Simulation summary

orthorhombic InS(0 0 1), d_slab = 7.9 Å by DFT (PBE) → E_vac − E_VBM 5.53 eV
orthorhombic Ag2S(0 1 0) [Cmcm], d_slab = 14.8 Å by PBE+D3(BJ) → E_vac − E_VBM 5.45 eV
monoclinic PdPtS4 [P2/m], 2D sheet, number of layers: 2 by PBE+D3(BJ) → E_vac − E_VBM 5.45 eV
Cu3BrI2 [Imm2], (100) surface, 8.5 Å film by PW91 → E_vac − E_VBM 4.19 eV
rhombohedral AlYO3(11-20) [R-3c], d_slab = 5.3 Å by DFT (PBE) → E_vac − E_VBM 6.36 eV
trigonal MoSeTe [P-3m1], 2D sheet, number of layers: 2 by DFT-LDA → E_vac − E_VBM 5.59 eV
trigonal GeSi2(11-20) [P-3m1], film thickness: 5.8 Å, termination: H by DFT-LDA → E_vac − E_VBM 4.83 eV
β-Si3N4 [P63/m], (0001) surface, 5.8 Å film by DFT (PBEsol) → E_vac − E_VBM 6.23 eV
trigonal ordered Ge0.5SiSn0.5C(11-20) [P3m1], d_slab = 7.0 Å by DFT (PBEsol) → E_vac − E_VBM 4.43 eV
rhombohedral BiSbSeTe2 [R3m], 2D sheet, number of layers: 1 by HSE06 hybrid DFT (remark: doubtful) → E_vac − E_VBM 5.48 eV
W2MoSe3Te3, 2D sheet by PW91 (remark: doubtful) → E_vac − E_VBM 5.43 eV
NaCl-type YbTe(0 0 1), d_slab = 6.2 Å by HSE03 (remark: 4f levels left out) → E_vac − E_VBM 5.33 eV